{"compound": "TaTi2O6", "space_group": "P312", "method": "SevenNet-l3i5 (machine-learned potential)", "remark": "without LO-TO splitting", "top optical phonon [cm-1]": 650}
{"compound": "Y3Co2Zn", "space_group": "P4/mmm", "method": "PBEsol", "elastic constant C33 [GPa]": 128.2, "elastic constant C44 [GPa]": 35.89, "largest spin moment on one atom [μB]": 0.579, "Poisson's ratio (Hill average)": 0.292, "longitudinal speed of sound in a polycrystal [km/s]": 4.577, "transverse speed of sound in a polycrystal [km/s]": 2.479}